Computed values

Task: estimate the HSE06 ΔSCF on r²SCAN+rVV10 geometries result for a surface Hf atom (bonded to H and 6 O; 1.1 Å below the adsorbate-free surface's top heavy atom) beside reacted trisilylamine (split into H8NSi3 (on Hf and O) and H (on Hf)) on clean monoclinic HfO2(001) slab (coverage 0.95 per nm²) (remark: its lab check passed, but had no case like this; the surface is metastable, as it has a lower form; other products may be lower; less sure for a transition metal in a compound).
Answer: core-level Hf 4f7/2 binding-energy shift (relative to the substrate's own line) -0.01 eV